gallium nitride (P63mc, no. 186), ordered Fe-for-Ga substitution (1 per 8 Ga sites), wurtzite structure, neutral Ga7FeN8 cell of symmetry P3m1, in tension along [0001], other stresses relaxed | DFT (r2SCAN) | transverse strain (perpendicular to the load and to [2-1-10], at 13.9% tensile strain): -1.6 % | transverse strain (perpendicular to the load and to [2-1-10], at 15% tensile strain): -1.5 % | transverse strain (perpendicular to the load and to [2-1-10], at 15.6% tensile strain): -1.5 % | transverse strain (perpendicular to the load and to [2-1-10], at 16.2% tensile strain): -1.4 % | transverse strain (perpendicular to the load and to [2-1-10], at 17.5% tensile strain): -1.2 %
gaseous ZrCp(OH), name: (cyclopentadienyl)(hydroxo)zirconium | PBE0-D3(BJ)//ωB97X-D3(BJ) (remark: not checked against measurements) | vertical ionization energy: 5.82 eV | adiabatic ionization energy: 5.78 eV | vertical electron affinity: 0.30 eV
formation of H2O and Si(OH)(SiH3)2(OGeH3) from H2O2 and Si(OH)(GeH3)(SiH3)2 in aqueous solution, undissociated molecules at 1 mol/L in pure water, no explicit solvent | ωB97M-V/SMD//B3LYP-D4 (remark: checked against only a few measurements) | Gibbs energy of reaction at 25 °C: -444.5 kJ/mol | electronic energy of reaction: -457.7 kJ/mol
β-gallium oxide, interstitial O (O(i)), charge -1, spin 1/2, about Ci symmetry, nucleus: Ga with 6 O at 1.93 to 2.15 Å, 2.53 Å from the atom with the most spin, mean of 2 alike | r2SCAN on HSE06 geometries (remark: this charge is never the stable one) | quadrupole coupling eQVzz/h of ⁶⁹Ga: 19.7 MHz | net spin on the atom (in its Voronoi cell): -0.005 electrons
WO3(001) (monoclinic phase, bare surface), ligand transfer O* + SOCl2 → O-SOCl* + Cl*, which hands Cl to a top W atom (originally bonded to 5 O), 1.08 nm² cell | ωB97M-V//r2SCAN+rVV10 (remark: not checked against measurements; other bonds change too) | reverse barrier: 0.54 eV
gaseous Te(OH)(OiPr), name: hydroxo(isopropoxo)tellurium | ωB97X-D3(BJ) | Hirshfeld charge on the Te atom: 0.30 e | Hirshfeld charge on the hydroxo ligand: -0.15 e | Hirshfeld charge on the isopropoxo ligand: -0.15 e
single Zn adatom supported on a MoS2 monolayer sheet | transition-state theory on r2SCAN+rVV10 (remark: this method missed its lab check on barriers; only a scale, as the barrier is under 3 kT) | rate per path of hopping in the easiest direction (25 °C): 3.5e+11 s⁻¹ | rate per path of hopping in the easiest direction (100 °C): 4e+11 s⁻¹ | rate per path of hopping in the easiest direction (250 °C): 4.8e+11 s⁻¹ | rate per path of hopping in the easiest direction (400 °C): 5.2e+11 s⁻¹
FSG (SiOF) with 7 at.% F (modeled as Si36F8O68), reaction Si-F + HCl → Si-Cl + HF of one molecule with one Si-F bond, at one 1.58 Å bond picked for a low transition state, with the attacked Si bonded to F at 1.58, O at 1.60, O at 1.61 and O at 1.61 Å, and the leaving F to 1 Si | transition-state theory on r2SCAN+rVV10 (remark: not checked against measurements; the glass is a bond-switching model; may be several orders of magnitude too high; no tunnelling or back reaction) | log10 of the rate constant in s⁻¹ (once the molecule is beside the bond, 25 °C): -14.9 | log10 of the rate per bond in s⁻¹ (in equilibrium with the gas at 1 bar, 25 °C): -17.9
a free-standing (11-20) film of 10 cation layers cut from wurtzite (P63mc) AlN, with 1 NH3 taken up on each face per 27 Å² cell | one-shot HSE06 on r2SCAN+rVV10 orbitals and geometries (remark: this method missed its lab check; sensitive to the arrangement of H; the k-mesh can miss a band edge) | ionisation energy (from the bulk band edge, mean of both faces): 6.51 eV
CH4* dissociation to CH3* and H* on NiSi(010) with mixed Ni/Si termination (indexed with b < a < c) | rev-vdW-DF2 (remark: not checked against measurements) | reaction energy (each species adsorbed separately): -0.56 eV
Ru(0001)-(2×2) with 0.25 ML of O in hcp sites, N atom (bonded to 2 N, and to 2 Ru of the surface) of intact adsorbed benzotriazole, coverage 0.99 per nm² | r2SCAN ΔSCF on r2SCAN+rVV10 geometries (remark: not checked against measurements) | core-level N 1s binding-energy shift (relative to N bonded to 2 N in gaseous benzotriazole, after adding the adsorbate-free surface's work function): -0.54 eV | initial-state part of the N 1s shift (relative to N bonded to 2 N in gaseous benzotriazole, after adding the adsorbate-free surface's work function): 2.81 eV | final-state (screening) part of the N 1s shift (relative to N bonded to 2 N in gaseous benzotriazole, after adding the adsorbate-free surface's work function): -3.35 eV
CHCCH adsorbed at the (011) face of PtSi with Si termination (axis convention b < a < c) | RPBE//rev-vdW-DF2 (remark: the same calculation in rev-vdW-DF2 missed its lab check) | formation energy (against CH4(g) and H2(g)): 4.53 eV
Cu2O(100) with a bridging OH density of 5.6 nm⁻², as a model of the native oxide on Cu, tricarbonyl(1,3-cyclohexadiene)ruthenium adsorbed, 1.43 nm² cell | transition-state theory on HSE06-D3(BJ)//r2SCAN+rVV10 (remark: not checked against measurements) | Arrhenius activation energy of molecular desorption (250 °C): 0.76 eV | log10 of the rate constant of molecular desorption in s⁻¹ (150 °C): 8.6 | log10 of the rate constant of molecular desorption in s⁻¹ (250 °C): 10.3 | log10 of the rate constant of molecular desorption in s⁻¹ (350 °C): 11.5 | log10 of the rate constant of molecular desorption in s⁻¹ (450 °C): 12.3
bare Mo(110), MoOCl4 adsorbed on a full inhibitor layer of (dimethylamino)trimethylsilane (bound by SiMe3(NMe2) → SiC5H14N* + ½ H2; 2.0 per nm²), 1.54 nm² cell, gas at 10 Pa | transition-state theory on r2SCAN+rVV10 (remark: not checked against measurements; the inhibitors move aside, over an unknown barrier; with estimated vibrations) | log10 of the equilibrium fractional coverage by the intact molecule, ignoring reactions (400 °C): 0.0
alpha-quartz silica, O–H complex (O(i)–H(i)), charge 0, spin 1/2, about C1 symmetry, nucleus: Si with 4 O at 1.60 to 1.64 Å, 2.68 Å from the atom with the most spin | hybrid DFT (HSE06) (remark: the isotropic part lacks core polarization) | principal ²⁹Si hyperfine value (smallest in size): 4.39 MHz | principal ²⁹Si hyperfine value (middle in size): 6.52 MHz | principal ²⁹Si hyperfine value (largest in size): 6.89 MHz
substrate-free brookite-type TiO2 film ((001) orientation, 7 cation layers), indexed on a 9.2 × 5.4 × 5.1 Å cell, bare | r2SCAN+rVV10 (remark: not checked against measurements) | effective coordination number in cation layer 1 (counted from the surface, mean of both faces): 4.2 | effective coordination number in cation layer 2 (counted from the surface, mean of both faces): 5.1 | effective coordination number in cation layer 3 (counted from the surface, mean of both faces): 5.7 | effective coordination number in cation layer 4 (counted from the surface, mean of both faces): 5.7
bare Cu(111), bis(ethylcyclopentadienyl)ruthenium adsorbed on a full inhibitor layer of diethyl sulfide (bound by Et2S → C4H9S* + ½ H2; 2.7 per nm²), 1.48 nm² cell, gas at 10 Pa | transition-state theory on r2SCAN+rVV10 (remark: not checked against measurements; with estimated vibrations) | log10 of the equilibrium fractional coverage by the intact molecule, ignoring reactions (250 °C): -8.9
isolated Ni⁰–Bi⁰ atom pair, lowest electronic state found, relative to the separate atoms | scalar-relativistic ωB97M-V (remark: not checked against measurements; lacks spin-orbit coupling, which matters here) | interaction energy (1.6 Å apart): 12.12 eV | interaction energy (1.8 Å apart): 3.769 eV | interaction energy (2 Å apart): 0.117 eV | interaction energy (2.2 Å apart): -1.337 eV
the gas-phase reaction InH2(vinyl) → InH + C2H4 | CCSD(T)//PBE0-D3(BJ) (remark: not checked against measurements) | reaction enthalpy at 298 K: -22.8 kJ/mol
β-Si3N4 (P63/m), Mn on Si's site, net spin 4 μB at charge -1 and 5 μB at charge -2 | HISS | mass-weighted displacement ΔQ between the charge states (-1/-2): 1.05 amu^½ Å | largest displacement of an atom between the charge states (-1/-2): 0.12 Å
H-transfer step from adsorbed CH3CH2O to the Co(0001) surface, CH3CH2O* → CH3CHO* + H* | optB88-vdW//rev-vdW-DF2 (remark: not checked against measurements) | reaction energy (each species adsorbed separately): 0.40 eV
one Ti adatom on pristine θ-TaN(0001) with Ta termination | rev-vdW-DF2 (remark: the same calculation in r2SCAN+rVV10 missed its lab check on barriers; the search for paths was incomplete) | hopping diffusion barrier in the easiest direction: 0.192 eV
a regular Si-Si bond near the interface of Si4O5N2 on Si(001), 0.1 Å into the amorphous Si4O5N2 from interface 2, total charge 0, reaction: among the atoms of Si-Si + H2O, a step that breaks Si-Si and O-H and forms Si-H, Si-O and Si-H | hybrid DFT (HSE06) (remark: one path at one site in one model; not checked against measurements) | reaction energy (final less initial state): 1.52 eV
CH3C* on Si-terminated Mo5Si3(110) | r2SCAN+rVV10//rev-vdW-DF2 (remark: the same calculation in rev-vdW-DF2 missed its lab check) | formation energy (against CH4(g) and H2(g)): 1.54 eV